reaction MoCp(CO)2(NO)* → Mo(CO)2(NO)* + (Cp)* on Mo(111) by harmonic transition-state theory on optB88-vdW//rev-vdW-DF2 (remark: the same calculation in rev-vdW-DF2 missed its lab check on barriers; an adsorbate's ring lies on the surface, and has nearly left its metal; it probably has a faster way to split) => log10(k_f/s⁻¹) at 200 °C 6.8, log10(k_f/s⁻¹) at 300 °C 8.0, log10(k_f/s⁻¹) at 400 °C 8.9
the reaction H2O* → OH* + H* on Ir(211) precovered with 9.1 O per nm², 1.09 nm² cell by harmonic transition-state theory on RPBE//rev-vdW-DF2 (remark: the layer has a lower arrangement that the search missed; the search may have missed a lower arrangement of the layer) => log10(k_f/s⁻¹) at 200 °C -1.1, log10(k_f/s⁻¹) at 300 °C 1.3, log10(k_f/s⁻¹) at 400 °C 3.0, log10 of the probability of reaction per impinging gas molecule at 300 °C, provided the layer does not block it -12.8
RuF5* → RuF4* + F* on Ru(0001) already carrying 13.8 × 10¹⁴ Al adatoms/cm², 1.02 nm² cell by harmonic transition-state theory on RPBE//rev-vdW-DF2 (remark: an adsorbed state may be short-lived; it may split as it lands; may be too fast, as any rise to the separated fragments isn't counted; further bonds break past the saddle) => log10(k_f/s⁻¹) at 200 °C 13.0, log10(k_f/s⁻¹) at 300 °C 13.1, log10(k_f/s⁻¹) at 400 °C 13.1
the reaction Ta(CH3O)(NH2)* → Ta(CH3O)(NH)* + H* on N-terminated ε-TaN(10-11) by harmonic transition-state theory on r²SCAN+rVV10//rev-vdW-DF2 (remark: the same calculation in rev-vdW-DF2 missed its lab check on barriers; the barrier may be too low, as DFT didn't follow the whole path) => log10(k_f/s⁻¹) at 200 °C 4.6, log10(k_f/s⁻¹) at 300 °C 6.0, log10(k_f/s⁻¹) at 400 °C 7.1, log10(k_rev/s⁻¹) at 300 °C, per site at unit coverages -4.1